compound, space group, case, expt., theory, remark, result
Sc11Nb3O24, P1, "Ti on Nb's site, site 1a at 0.1 0.58 0.29", -, r2SCAN with HSE06 band edges, further charges may be stable, transition level above valence band (+1/-1) 0.99 eV
La5O2NS4, C2/m, O on N's site, -, r2SCAN with HSE06 band edges, further charges may be stable, transition level above valence band (+1/0) 2.23 eV
Tl2HfSe3, P21/m, V on Hf's site, -, DD-RSH-CAM, further charges may be stable, transition level above valence band (-1/-2) 0.21 eV; transition level below conduction band (-1/-2) 0.88 eV
monoclinic TiS3, "P21/m, #11", "As at the S position, site multiplicity 2, Wyckoff letter e, coordinates 0.03 0.25 0.82", -, HSE06, -, transition level above valence band (0/-1) 0.62 eV; transition level below conduction band (0/-1) 0.47 eV
Ba2HfTiO6, P4mm, Nb on Hf's site, -, r2SCAN with HSE06 band edges, -, transition level above valence band (+1/0) 3.63 eV; transition level below conduction band (+1/0) 0.42 eV; transition level below conduction band (0/-1) 0.21 eV
tetragonal Y2Mo3O12, "P-421m, #113", "C at the O position, site multiplicity 4, Wyckoff letter e, coordinates 0.37 0.87 0.69", -, r2SCAN with HSE06 band edges, further charges may be stable, transition level above valence band (+4/+3) 1.05 eV; transition level below conduction band (+4/+3) 3.97 eV
Cu3SbSe3, Pnma, interstitial Se, -, DD-RSH-CAM, -, transition level above valence band (0/-1) 0.51 eV; transition level below conduction band (0/-1) 1.07 eV
monoclinic Cu2CdSiSe2S2, "C2, #5", interstitial H atom, -, HSE06, -, transition level above valence band (+1/-1) 1.04 eV; transition level below conduction band (+1/-1) 0.82 eV
YSbS3, P21/m, interstitial Sb, -, HSE06, -, transition level above valence band (+3/+1) 0.62 eV; transition level below conduction band (+3/+1) 0.76 eV
La3YO6, Ia-3, Y on La's site, -, r2SCAN with HSE06 band edges, -, transition level above valence band (+2/+1) 0.34 eV; transition level below conduction band (+2/+1) 4.18 eV
chalcopyrite ZnSnN2, -, O at the N position, -, r2SCAN with HSE06 band edges, further charges may be stable, transition level above valence band (+1/0) 1.17 eV
alpha-Si3N4, -, "Re at the Si position, Wyckoff position 6c at (0.08, 0.51, 0)", -, r2SCAN with HSE06 band edges, -, transition level above valence band (+3/+2) 0.05 eV; transition level below conduction band (+3/+2) 6.08 eV; transition level above valence band (+2/+1) 0.79 eV; transition level below conduction band (+2/+1) 5.34 eV; transition level above valence band (+1/0) 2.65 eV; transition level below conduction band (+1/0) 3.48 eV
orthorhombic LaV2O6(IO3), "Pbcm, #57", "missing O atom, Wyck. 4d, x/a = 0.48, y/b = 1.0, z/c = 0.25", -, DD-RSH-CAM, further charges may be stable, transition level above valence band (+2/0) 2.60 eV; transition level below conduction band (+2/0) 2.71 eV; transition level below conduction band (0/-1) 1.81 eV
changchengite (BiIrS), -, interstitial H atom, -, DD-RSH-CAM, further charges may be stable, transition level above valence band (+1/-1) 1.04 eV; transition level below conduction band (+1/-1) 0.16 eV
luzonite Ga3AlAs4, P-43m, Al vacancy, -, HSE06, -, transition level above valence band (+3/+1) 0.37 eV; transition level below conduction band (+3/+1) 1.29 eV
hexagonal CaIn2P2, "P63/mmc, #194", missing P atom, -, DD-RSH-CAM, -, transition level above valence band (+1/0) 0.27 eV; transition level below conduction band (+1/0) 0.90 eV; transition level above valence band (0/-1) 0.44 eV; transition level below conduction band (0/-1) 0.74 eV; transition level above valence band (-1/-2) 0.98 eV; transition level below conduction band (-1/-2) 0.20 eV
CuPt-ordered Ga2AsP, "R3m, #160", As self-interstitial, -, r2SCAN with HSE06 band edges, -, transition level above valence band (+1/0) 0.48 eV; transition level below conduction band (+1/0) 1.37 eV
amorphous SnO2, -, "interstitial Ag, mean over sites", -, HSE06, this method failed its lab check; a learned potential made the glass, transition level above valence band (+3/+2) 1.29 eV; transition level below conduction band (+3/+2) 1.01 eV; transition level above valence band (+3/+1) 1.21 eV; transition level below conduction band (+3/+1) 1.10 eV
zinc-blende GeSi, "F-43m, #216", Y at the Ge position, -, HSE06, -, transition level above valence band (+1/0) 0.17 eV; transition level below conduction band (+1/0) 0.93 eV; transition level above valence band (0/-1) 0.23 eV; transition level below conduction band (0/-1) 0.87 eV
orthorhombic Na2PdO2, "Immm, #71", vanadium at the Pd position, -, HSE06, -, transition level above valence band (0/-1) 2.50 eV; transition level below conduction band (0/-1) 0.61 eV
bulk Janus 3R-MoSeS, -, interstitial H atom, -, HSE06, -, transition level above valence band (+1/0) 1.03 eV; transition level below conduction band (+1/0) 0.34 eV; transition level above valence band (0/-1) 1.18 eV; transition level below conduction band (0/-1) 0.19 eV
wurtzite ZnO, P63mc, Ga on Zn's site, "ZnO (wurtzite, P63mc): defect level below the conduction band = 0.06 eV (for Ga, donor)", HSE06, further charges may be stable, transition level above valence band (+1/0) 2.49 eV
α-YSF, P4/nmm, N on S's site, -, HSE06, -, transition level above valence band (+2/+1) 0.66 eV; transition level below conduction band (+2/+1) 1.62 eV; transition level above valence band (+1/-1) 0.97 eV; transition level below conduction band (+1/-1) 1.32 eV
ZnRh2Se4, Fd-3m, Mn on Rh's site, -, r2SCAN with HSE06 band edges, -, transition level above valence band (0/-1) 0.90 eV; transition level below conduction band (0/-1) 0.43 eV
orthorhombic CaSc2O4, "Cmcm, #63", Fe at the Sc position, -, r2SCAN with HSE06 band edges, -, transition level above valence band (+2/+1) 0.96 eV
rhombohedral InAlSb2, "R3m, #160", interstitial H atom, -, DD-RSH-CAM, -, transition level above valence band (+1/-1) 0.41 eV; transition level below conduction band (+1/-1) 0.82 eV
chalcopyrite CdGeAs2, "I-42d, #122", O at the As position, -, HSE06, further charges may be stable, transition level above valence band (+1/-1) 0.46 eV; transition level below conduction band (+1/-1) 0.06 eV
chalcopyrite BeGeP2, -, Pm at the Ge position, -, HSE06, 4f levels left out, transition level above valence band (+1/0) 0.03 eV; transition level below conduction band (+1/0) 1.59 eV; transition level above valence band (0/-1) 0.27 eV; transition level below conduction band (0/-1) 1.35 eV
orthorhombic BaAu2SnS4, "C2221, #20", Cr at the Sn position, -, DD-RSH-CAM, further charges may be stable, transition level above valence band (0/-1) 0.19 eV; transition level below conduction band (0/-1) 1.63 eV; transition level above valence band (-1/-2) 1.33 eV; transition level below conduction band (-1/-2) 0.49 eV
W2SeS3, Pm, "S vacancy, site 1b at 0.33 0.5 0.24", -, HSE06, -, transition level above valence band (0/-1) 1.02 eV; transition level below conduction band (0/-1) 0.52 eV
chalcopyrite CdSiSb2, -, P at the Si position, -, HSE06, -, transition level above valence band (+1/0) 0.75 eV; transition level below conduction band (+1/0) 0.19 eV; transition level above valence band (0/-1) 0.80 eV; transition level below conduction band (0/-1) 0.14 eV
monoclinic HfO2, "P21/c, #14", interstitial C atom, -, r2SCAN with HSE06 band edges, further charges may be stable, transition level above valence band (+1/0) 3.61 eV